Calculated properties

## ScZr2Co(001) slab in Pnma, slab thickness = 8.5 Å
r2SCAN+rVV10 results
remark: doubtful: it includes the strain energy of another functional's geometry
surface energy: 1.96 J/m2

## CaAu2Si2(100) slab in I4/mmm, slab thickness = 6.5 Å
hybrid DFT (HSE06) results
remark: doubtful: it includes the strain energy of another functional's geometry
surface energy: 0.98 J/m2

## ScAlGe in P4/nmm, (100) surface, 3.9 Å film
BEEF-vdW results
remark: doubtful: it includes the strain energy of another functional's geometry
surface energy: 1.21 J/m2

## Au3Ag7(110) slab in C2/m, slab thickness = 7.8 Å
EAM (force field) results
surface energy: 1.08 J/m2